Calculated properties

Task: estimate the optB88-vdW//rev-vdW-DF2 result for H elimination from adsorbed SiH$_{2}$Cl$_{2}$ to adsorbed SiHCl$_{2}$ on Si-terminated IrSi(011) (lattice axes b < a < c) carrying 5.1 F/nm² (slab area 1.57 × 10⁻¹⁴ cm² per cell) (remark: the same calculation in rev-vdW-DF2 missed its lab check on clean surfaces' barriers).
Answer: reverse activation barrier from the separately adsorbed products 1.32 eV

Task: estimate the r2SCAN+rVV10//rev-vdW-DF2 result for the dissociation of adsorbed Mo(C$_{6}$H$_{6}$) into adsorbed Mo and adsorbed C$_{6}$H$_{6}$ on the Mo(321) surface at an initial oxygen coverage of 16.2 atoms/nm² (slab area 1.11 × 10⁻¹⁴ cm² per cell) (remark: the same calculation in rev-vdW-DF2 missed its lab check on clean surfaces' barriers; the surface itself rearranges; the layer rearranges into a higher form than its reference, and a lower one may exist; a lower path may have been missed; only an estimate, as no saddle converged; the top lies below the separated reactants or products).
Answer: reverse activation barrier from the separately adsorbed products -0.06 eV